HSE gives Ba3Ti2O6 in I4/mmm a volume per atom of 15.6 Å^3/atom.
HSE predicts that Sc4Ga3Si5 in Cm has a volume per atom of 17.3 Å^3/atom.
GGA-PBEsol gives MgZrN2 in R-3m (under an applied pressure of 5 GPa) a lowest q = 0 optical phonon frequency ν_opt (minus sign if imaginary) of 182.9 cm⁻¹, a mean electronic dielectric constant ε_∞ of 8.892, a direction-averaged lattice contribution to the thermal conductivity at room temperature of 21.43 W m-1 K-1, a phonon thermal conductivity perpendicular to the c-axis at room temperature of 24.51 W m-1 K-1, a lattice thermal conductivity κ_L along c at room temperature of 15.28 W m-1 K-1 and an average lattice thermal conductivity of the isotopically pure crystal at room temperature of 22.51 W m-1 K-1.
TM predicts that Be3CdSeTe3 in R3m (keeping the Be3ZnSeTe3 lattice) has a calculated energy gap of 0.74 eV.
r²SCAN predicts that GaAlB2N4 in Cm (biaxially strained by -1.6% in the (100) plane) has a distance from N to its farthest first-shell neighbor of 1.885 Å and an out-of-plane strain normal to (100) of 0.744 %.
GGA-PBEsol gives MgPt2Sn in I4/mmm (remark: without LO-TO splitting) a highest optical phonon frequency at Γ of 258 cm⁻¹.
r²SCAN predicts that CdSrMgMoO6 in F-43m (remark: doubtful) has a mean electronic dielectric constant ε_∞ of 5.504 and a n_∞ (orientational average) of 2.346.
HSE predicts that Hf2AlSi2 in Immm has a bulk modulus B of 147 GPa.
HSE gives Fr2CuAgTiSe4 in C222 a volume per atom of 30.9 Å^3/atom.
SevenNet-l3i5 (machine-learned potential) predicts that ScCuSnS3 in P21/m (keeping the YCuSnS3 lattice) (remark: without LO-TO splitting) has a highest optical phonon frequency at Γ of 273 cm⁻¹.
r2SCAN+rVV10 predicts that Mn2PtGe in P4/mmm has a total magnetic moment per atom of 1.95 μB/atom.
vdW-DF-cx gives Ti2NiAg in P4/mmm (keeping the Sc2NiAg lattice) a total magnetic moment per atom of 0.40 μB/atom.
r²SCAN predicts that RhPt2Al4 in R-3m has a volume per atom of 15.1 Å^3/atom.
GGA-PBEsol gives YTiMoIr2 in I-4m2 a bulk resistivity × MFP, basal plane of 11.52 10⁻¹⁶ Ω m², a product of resistivity and electron mean free path along the c direction of 21.79 10⁻¹⁶ Ω m², a VRH Poisson's ratio of 0.360, a longitudinal sound speed in the polycrystalline material of 4.854 km s⁻¹, a polycrystalline transverse sound velocity of 2.273 km s⁻¹ and an elastic Debye temperature θ_D of 286.2 K.
PET-MAD-S 1.6+D3(BJ) (machine-learned potential) predicts that In7P3AsSb3 in R3m (remark: without LO-TO splitting) has a highest optical phonon frequency at Γ of 328 cm⁻¹.
optB88-vdW gives Ga3Al2N4P in R3m (biaxially strained by -1% in the (10-10) plane) a calculated energy gap of 0.00 eV.
GGA-PBEsol predicts that Cu2InBSe4 in I-4 has a bulk modulus B of 78 GPa.
DFT-LDA predicts that TaNi in Cmcm has a volume per atom of 13.8 Å^3/atom.
WC predicts that ordered Mg0.5Zn0.5O in I41/amd (-0.8% axial strain in the [001] direction) has a volume per atom of 9.6 Å^3/atom.
DFT-LDA gives MgRu2B2 in P4/mbm a density of states within about 0.2 eV of the Fermi energy of 0.424 states/eV per atom.
GGA-PBEsol predicts that MgB2GeO6 in R-3 (biaxially strained by +4.5% in the (11-20) plane, cell otherwise fixed) has a static k value of 11.2.
DFT-LDA gives half-Heusler HfPdSn in F-43m (-1.2% biaxial strain in the (111) plane) a calculated minimum direct band gap of 1.182 eV.
GFN1-xTB (tight binding) predicts that Al6P5As in C222 (+1.6% uniaxial strain along [010]) has a volume per atom of 21.6 Å^3/atom.
HSE gives HfTiVN3 in P3m1 (-1.6% biaxial strain in the (0001) plane) a density of states within about 0.2 eV of the Fermi energy of 0.371 states/eV per atom, a strain energy of 5.565 meV per atom and an average in-plane stress (tensile positive) of -5.438 GPa.
r²SCAN gives Na3Au3H4F2 in Cm an elastic Debye temperature θ_D of 150.8 K.
HSE gives Ga2AlN2As in Imm2 a calculated energy gap of 0.00 eV.
GFN1-xTB (tight binding) predicts that NbSi4C5 in I-4m2 has a density of states within about 0.2 eV of the Fermi energy of 0.428 states/eV per atom.
r²SCAN gives FeCu2Ga4 in I4/mmm (remark: doubtful: a missing or small moment may come from starting with too little spin, or none) a density of states within about 0.2 eV of the Fermi energy of 0.436 states/eV per atom.
r2SCAN+D3(BJ) gives AlZn3GaSe6 in R3m an E_f of -0.76 eV/atom.
DFT-LDA gives Mg2CoZn2Hg in C2/m (on the lattice of Mg2CoZn2Cu) a density of states within about 0.2 eV of the Fermi energy of 0.456 states/eV per atom.
GGA-PBEsol predicts that Mg3Cu6Al2Ga in C2/m has an E_f of -0.13 eV/atom.
HSE gives MgZr2Rh in P4mm a density of states within about 0.2 eV of the Fermi energy of 0.385 states/eV per atom and a mean carrier speed at the Fermi energy of 4.891 10⁵ m/s.